According to transition-state theory on rev-vdW-DF2//r2SCAN+rVV10, the reaction O-H* + MoCp2H2 → O-MoH2(C5H5)* + CpH (MoCp2H2 = bis(cyclopentadienyl)dihydridomolybdenum) on methylated amorphous SiO<sub>2</sub> as a model for SiOCH, with 2.8 Si–CH<sub>3</sub> nm⁻² and 1.4 OH nm⁻² (1.45 nm² supercell, gas pressure 10 Pa) (remark: not checked against measurements; one patch of a glass that a learned potential made; the slab may have a lower form) has a −k<sub>B</sub> d ln k<sub>des</sub>/d(1/T) of the gaseous product at 250 °C of 1.25 eV and a log10[k<sub>des</sub>(product) (s⁻¹)] at 250 °C of 7.1.
According to transition-state theory on optB88-vdW//r2SCAN+rVV10, the reaction N-H* + Ru(EtCp)2 → N-Ru(EtCp)* + EtCpH (Ru(EtCp)2 = bis(ethylcyclopentadienyl)ruthenium) at a full inhibitor layer of HCOOH (bound by HCOOH + NH2* → CHO2* + NH3; 4.3 per nm²), less one molecule per cell, on a-Si<sub>3</sub>N<sub>4</sub> slab terminated by NH<sub>2</sub> (4.3 nm⁻²) and NH (4.3 nm⁻²) (1.16 nm² supercell, gas pressure 10 Pa) (remark: not checked against measurements; its edge-sharing tetrahedra may be unusually reactive; one patch of a glass that a learned potential made; the separated products may be too high; the slab has a lower form; with estimated vibrations) has a −k<sub>B</sub> d ln k<sub>des</sub>/d(1/T) of the gaseous product at 250 °C of 1.36 eV and a log10[k<sub>des</sub>(product) (s⁻¹)] at 250 °C of 5.3.
According to transition-state theory on r2SCAN+rVV10, the reaction [C4H12NSi]* + Mo(MeCp)(CO)2(NO) → [C4H12NSi]Mo(MeCp)(CO)(NO)* + CO (Mo(MeCp)(CO)2(NO) = dicarbonyl(methylcyclopentadienyl)(nitrosyl)molybdenum) at a full inhibitor layer of bis(dimethylamino)dimethylsilane (bound by SiMe2(NMe2)2 + H* → SiC4H12N* + C2H7N; 1.8 per nm²) on amorphous Al2O3 with 7.2 OH per nm² (1.11 nm² cell, gas at 10 Pa) (remark: not checked against measurements; one patch of a glass that a learned potential made; the slab has a lower form; with estimated vibrations) has a −k<sub>B</sub> d ln k<sub>des</sub>/d(1/T) of the gaseous product at 250 °C of 0.10 eV, a log10 of the product desorption prefactor in s⁻¹ (250 °C) of 13.8 and a log10[k<sub>des</sub>(product) (s⁻¹)] at 250 °C of 12.8.
At the transition-state theory on HSE06-D3(BJ)//r2SCAN+rVV10 level, the reaction O-H* + Hf(MeCp)2Me(OMe) → O-Hf(MeCp)2(OMe)* + CH4 (Hf(MeCp)2Me(OMe) = methoxo(methyl)bis(methylcyclopentadienyl)hafnium) on amorphous Ta<sub>2</sub>O<sub>5</sub> with 4.7 OH per 100 Å² of surface (1.27 nm² supercell, gas pressure 10 Pa) (remark: not checked against measurements; one patch of a glass that a learned potential made; the slab has a lower form) shows a −k<sub>B</sub> d ln k<sub>des</sub>/d(1/T) of the gaseous product at 250 °C of 0.13 eV and a log10[k<sub>des</sub>(product) (s⁻¹)] at 250 °C of 12.1.
At the transition-state theory on optB88-vdW//r2SCAN+rVV10 level, the reaction [CH3O]* + Hf(NMe2)4 → NMe2* + [CH3O]Hf(NMe2)3 (Hf(NMe2)4 = tetrakis(dimethylamido)hafnium) at a full inhibitor layer of trimethoxy(propyl)silane (bound by Si(nPr)(OMe)3 → SiC5H13O2* + CH3O*; 1.7 per nm²), less one molecule per cell, on bare TiN(100) (1.78 nm² cell, gas at 10 Pa) (remark: not checked against measurements; in the adsorbed product the ligand only bridges to the surface; with estimated vibrations) shows a −k<sub>B</sub> d ln k<sub>des</sub>/d(1/T) of the gaseous product at 250 °C of 1.24 eV and a log10[k<sub>des</sub>(product) (s⁻¹)] at 250 °C of 10.7.
According to transition-state theory on r2SCAN+rVV10, the reaction O-H* + WCl5 → O-WCl4* + HCl on amorphous HfO<sub>2</sub> with 6.7 OH per 100 Å² of surface (1.19 nm² supercell, gas pressure 10 Pa) (remark: not checked against measurements; one patch of a glass that a learned potential made; other bonds change too; with estimated vibrations) has a −k<sub>B</sub> d ln k<sub>des</sub>/d(1/T) of the gaseous product at 250 °C of 0.40 eV, a log10 of the product desorption prefactor in s⁻¹ (250 °C) of 16.9 and a log10[k<sub>des</sub>(product) (s⁻¹)] at 250 °C of 13.0.